Simulation summary

Task: estimate the r²SCAN result for rhombohedral Cu1 Ru4 V3 [R-3m].
Answer: permittivity at 633 nm (ε1) 6.7 and permittivity at 633 nm (ε2) 48

Task: estimate the r²SCAN result for rhombohedral ordered Mg0.5Zn0.5TiPt2 [R-3m].
Answer: permittivity at 633 nm (ε1) -1.1 and permittivity at 633 nm (ε2) 14

Q: What does r²SCAN give for YNi2Zn2 [I4/mmm]?
A: The permittivity at 633 nm (ε1) is -8.5 and the permittivity at 633 nm (ε2) is 15.

Task: estimate the r²SCAN result for trigonal Co1 Mn1 Zn1 [P3m1].
Answer: permittivity at 633 nm (ε1) -1.7 and permittivity at 633 nm (ε2) 18

Q: What does r²SCAN give for orthorhombic Co1 Mn3 Ta4 [Pmmm]?
A: The permittivity at 633 nm (ε1) is 17 and the permittivity at 633 nm (ε2) is 33.

Task: estimate the r²SCAN result for orthorhombic Cu3 Ga4 Sc2 [Cmce].
Answer: permittivity at 633 nm (ε1) -8.0 and permittivity at 633 nm (ε2) 16

Q: What does r²SCAN give for Ca5Zn6 [Cmmm]?
A: The permittivity at 633 nm (ε1) is -13 and the permittivity at 633 nm (ε2) is 7.9.

Q: What does r²SCAN give for tetragonal Hf2 Mo1 Ru1 [P4/mmm]?
A: The permittivity at 633 nm (ε1) is 2.6 and the permittivity at 633 nm (ε2) is 20.

Q: What does r²SCAN give for Ca2RhPd3Ge4 [P-4m2]?
A: The permittivity at 633 nm (ε1) is -9.9 and the permittivity at 633 nm (ε2) is 16.

Task: estimate the r²SCAN result for monoclinic Mg6 Zn5 [C2/m].
Answer: permittivity at 633 nm (ε1) -28 and permittivity at 633 nm (ε2) 20

Task: estimate the r²SCAN result for tetragonal Hf1 Mg3 Zn4 [I4/mmm].
Answer: permittivity at 633 nm (ε1) -6.7 and permittivity at 633 nm (ε2) 24

Task: estimate the r²SCAN result for monoclinic C2 N3 O1 Ti6 [C2/m].
Answer: permittivity at 633 nm (ε1) -7.0 and permittivity at 633 nm (ε2) 6.6

Task: estimate the r²SCAN result for hexagonal Al1 Ga2 Sc6 [P-62m].
Answer: permittivity at 633 nm (ε1) -2.4 and permittivity at 633 nm (ε2) 17

Task: estimate the r²SCAN result for tetragonal Fe1 Mg1 Rh2 [P4/mmm].
Answer: permittivity at 633 nm (ε1) 5.2 and permittivity at 633 nm (ε2) 25

Task: estimate the r²SCAN result for rhombohedral Cr3 Hf2 V1 [R-3m].
Answer: permittivity at 633 nm (ε1) -4.6 and permittivity at 633 nm (ε2) 34

Q: What does r²SCAN give for rock-salt thorium nitride?
A: The permittivity at 633 nm (ε1) is -6.4 and the permittivity at 633 nm (ε2) is 4.9.

Q: What does r²SCAN give for La4NiIn12 [Im-3m]?
A: The permittivity at 633 nm (ε1) is -14 and the permittivity at 633 nm (ε2) is 26.

Task: estimate the r²SCAN result for V8W3Al [R3m].
Answer: permittivity at 633 nm (ε1) 5.0 and permittivity at 633 nm (ε2) 34

Task: estimate the r²SCAN result for Cu5Au6Zn [Immm].
Answer: permittivity at 633 nm (ε1) -11 and permittivity at 633 nm (ε2) 5.3

Task: estimate the r²SCAN result for orthorhombic In1 Rh2 Ta1 [Pmmm].
Answer: permittivity at 633 nm (ε1) 4.9 and permittivity at 633 nm (ε2) 19

Task: estimate the r²SCAN+rVV10 result for monoclinic Au3 Bi2 Ge2 [C2/m].
Answer: permittivity at 633 nm (ε1) -16 and permittivity at 633 nm (ε2) 24

Task: estimate the r²SCAN result for tetragonal Ag2 Sn1 Zr1 [P4/mmm].
Answer: permittivity at 633 nm (ε1) 6.1 and permittivity at 633 nm (ε2) 14

Q: What does r²SCAN give for Ti2Rh2Sn [P4/mbm]?
A: The permittivity at 633 nm (ε1) is 6.1 and the permittivity at 633 nm (ε2) is 33.

Q: What does r²SCAN give for hexagonal Al1 C2 Sn1 V4 [P-6m2]?
A: The permittivity at 633 nm (ε1) is 6.0 and the permittivity at 633 nm (ε2) is 22.